* SrSnO2 (P21/m), (010) surface, 8.9 Å film: GGA-PBEsol EA 1.98 eV
* W3S5Te, neutral W vacancy (next to 6 S) in a sheet, 27-atom cell: revPBE (remark: doubtful: the moment doesn't fit the electron count, so bands are partly filled on this k-mesh) computed widest gap in the density of states around E_F 0.583 eV, computed energy separation between the highest filled and lowest empty states 0.000 eV
* NaLiMgMn3O8 (R3m): GGA-PBE maximum local spin moment 2.468 μB, mixing enthalpy with respect to R-3m Li2MgMn3O8 and R-3m Na2MgMn3O8 5.337 meV per atom
* Mg2CdZn3S3Se3 (P31m): GGA-PBE bulk modulus B_0 53 GPa